We ran HSE12s on a (110)-oriented Ba<sub>4</sub>PtAg<sub>2</sub> surface in C2/m, no. 12 (thickness t = 9.0 Å) and found that its computed band-gap energy is 0.00 eV.
When the (110) surface of Hf2MoPd in P4/mmm (4.7 Å film) is calculated with r2SCAN, the density of states within about 0.2 eV of the Fermi energy is 1.105 states/eV per atom.
When neutral interstitial Zn in SrZnSbF in P4/nmm, no. 129 (32-atom cell, μ<sub>i</sub> = μ<sub>i</sub>(pure element)) is calculated with LDA (remark: doubtful: it includes the strain energy of another functional's geometry), the formation energy E<sub>f</sub> is 1.84 eV.
We ran PET-MAD-S 1.6 (machine-learned potential) on Sc<sub>4</sub>CuAu<sub>3</sub>Ga<sub>4</sub> in Pm, no. 6 and found that its bulk modulus B<sub>0</sub> is 96 GPa.
When VMnRuCo in F-43m, no. 216 is calculated with PBEsol, the density of states within about 0.4 eV of the Fermi energy is 0.860 states/eV per atom, the spin polarization near E<sub>F</sub> is 38.14 % and the largest local spin magnetic moment μ<sub>spin</sub> is 3.081 μB.
When a (10-10)-oriented ZrTiSn surface in P-62m, no. 189 (thickness t = 19.3 Å) is calculated with PET-MAD-S 1.6 (machine-learned potential), the surface energy σ is 1.93 J/m2.
When a (010)-oriented Ti<sub>3</sub>VO<sub>8</sub> surface in Immm, no. 71 (thickness t = 9.7 Å) is calculated with rMS-RPBEl (remark: doubtful: it includes the strain energy of another functional's geometry), the surface energy σ is 0.62 J/m2.
When a (100)-oriented EuIn<sub>4</sub> surface in C2/m, no. 12 (thickness t = 11.1 Å) is calculated with r2SCAN, the total magnetic moment per atom is 1.42 μB per atom.
When a substitutional Cu impurity at the Si site in hexagonal pentatitanium trisilicide (16.7% Cu doping) is calculated with PBEsol, the density of states within about 0.4 eV of the Fermi energy is 0.825 states/eV per atom.
We ran HSE06 on a neutral In antisite on the Au site (next to 2 Au, 2 In and 4 Sb) in InAu<sub>2</sub>Sb in Pm, no. 6 (calculated in a cell of 32 atoms) and found that its density of states within about 0.4 eV of the Fermi energy is 0.331 states/eV per atom.
When a neutral vacancy on the La sublattice (3-fold site) in La<sub>5</sub>Ir<sub>2</sub>Sn in Fmmm, no. 69 (calculated in a cell of 32 atoms) is calculated with PBEsol, the density of states within about 0.4 eV of the Fermi energy is 0.935 states/eV per atom.
We ran LDA on a (010)-oriented InAl<sub>3</sub>P<sub>4</sub> surface in Cm, no. 8 (thickness t = 7.9 Å) and found that its computed E<sub>g</sub> (direct) is 1.904 eV.
We ran r²SCAN+SOC on a (001)-oriented YPd<sub>2</sub>Ga surface in Pnma, no. 62 (thickness t = 8.3 Å) and found that its density of states within about 0.2 eV of the Fermi energy is 0.492 states/eV per atom.
When a (110) film of Ca2Sn2AsP (about 12 Å thick, with Ba for the outermost Ca) is calculated with HSE06, the work function φ is 2.93 eV.
We ran PBEsol on Mg<sub>2</sub>Pd<sub>3</sub>Sb in C2/m, no. 12 and found that its computed band-gap energy is 0.00 eV.
We ran r2SCAN on a (100)-oriented NpOS surface in P4/nmm, no. 129 (thickness t = 9.4 Å) and found that its valence band maximum below the vacuum level is 5.01 eV.
We ran r2SCAN on a substitutional Cd impurity at the Au site (10-fold site) in Au<sub>2</sub>Cu<sub>2</sub>Sn in I4mm, no. 107 (substituted fraction x = 1/10) and found that its unit-cell edge length a is 3.386 Å, its unit-cell parameter c is 14.47 Å, its mean distance between the dopant and its 10 nearest neighbours is 2.816 Å and its atomic volume change ΔΩ/Ω<sub>0</sub> is 0.815 %.
When a (101)-oriented HfMoSi<sub>4</sub> surface in P4/mmm, no. 123 (thickness t = 12.0 Å) is calculated with r2SCAN, the mean nearest-neighbor separation is 2.577 Å, the separation of the film's two opposite outermost atomic planes is 10.83 Å and the minimum interatomic distance is 2.481 Å.
We ran r²SCAN+rVV10 on PtPd<sub>3</sub>Ni<sub>4</sub> in I4/mmm, no. 139 and found that its density of states within about 0.2 eV of the Fermi energy is 1.195 states/eV per atom, its spin polarization near E<sub>F</sub> is -75.82 % and its largest local spin magnetic moment μ<sub>spin</sub> is 0.953 μB.
When a (010)-oriented Mg<sub>3</sub>Se<sub>2</sub>Te surface in Cc, no. 9 (thickness t = 13.0 Å) is calculated with MGGAC, the computed E<sub>g</sub> (direct) is 3.860 eV.
We ran MS1 on a neutral vacancy on the Nb sublattice in NbVMo<sub>2</sub> in Fm-3m, no. 225 (32-atom cell, μ<sub>i</sub> = μ<sub>i</sub>(pure element)) (remark: doubtful: it includes the strain energy of another functional's geometry) and found that its formation energy E<sub>f</sub> is 3.87 eV.
We ran optB86b-vdW on a substitutional Ni impurity at the Fe site (8-fold site) in Fe<sub>5</sub>Ge<sub>3</sub> in P6<sub>3</sub>/mcm, no. 193 (substituted fraction x = 1/20) and found that its density of states within about 0.4 eV of the Fermi energy is 0.968 states/eV per atom, its spin polarization near E<sub>F</sub> is -58.06 %, its M<sub>tot</sub> per cell is 36.01 μB and its largest local spin magnetic moment μ<sub>spin</sub> is 2.294 μB.
When a neutral vacancy on the Ag sublattice in Y<sub>4</sub>Ag in I4/m, no. 87 (calculated in a cell of 25 atoms) is calculated with MS0, the density of states within about 0.4 eV of the Fermi energy is 1.343 states/eV per atom.
When Ca<sub>2</sub>HgI<sub>4</sub> in R-3m, no. 166 is calculated with HISS+SOC, the computed band-gap energy is 4.13 eV.
When a neutral vacancy on the vanadium sublattice (site 1 of 5) in V<sub>11</sub>Ir in C2/m, no. 12 (calculated in a cell of 24 atoms) is calculated with PBEsol (remark: doubtful: it relaxed to a cell whose proportions differ from the given one's by over 8%), the density of states within about 0.4 eV of the Fermi energy is 1.275 states/eV per atom.
We ran r2SCAN on a neutral vacancy on the Sc sublattice in ScPdZn<sub>4</sub> in F-43m, no. 216 (calculated in a cell of 24 atoms) (remark: doubtful) and found that its density of states within about 0.4 eV of the Fermi energy is 0.419 states/eV per atom.
When a neutral Si antisite on the Ge site (site 1 of 3) in Ge<sub>3</sub>Si<sub>6</sub>C in Imm2, no. 44 (calculated in a cell of 50 atoms) is calculated with r2SCAN, the average outward relaxation of the first-neighbor shell around the defect is -0.032 Å and the displacement d<sub>max</sub> of the most displaced host atom is 0.034 Å.
We ran PET-OMat-S (machine-learned potential) on a neutral vacancy on the In sublattice (site 3 of 3) in In<sub>3</sub>GaAl<sub>4</sub>As<sub>8</sub> in Cm, no. 8 (32-atom cell, μ<sub>i</sub> = μ<sub>i</sub>(pure element)) and found that its formation energy E<sub>f</sub> is 2.98 eV.
When a substitutional In impurity at the Mg site in BaMgAg in Pnma, no. 62 (substituted fraction x = 1/8) is calculated with r2SCAN, the density of states within about 0.4 eV of the Fermi energy is 0.638 states/eV per atom.
We ran HSE06 on the neutral O interstitial in HfZrAg in P4/nmm, no. 129 (24-atom cell, μ<sub>i</sub> = μ<sub>i</sub>(pure element)) (remark: doubtful: it includes the strain energy of another functional's geometry) and found that its formation energy E<sub>f</sub> is -5.71 eV.
When LaY2ScIn4 in R-3m is calculated with PET-OMAD-S (machine-learned potential), the enthalpy of formation is -0.50 eV atom⁻¹.
We ran EAM (force field) on Zr<sub>2</sub>CoNi in P2<sub>1</sub>/m, no. 11 (remark: doubtful: it relaxed to a cell whose proportions differ from the given one's by over 8%) and found that its mean atomic volume is 16.0 Å^3/atom.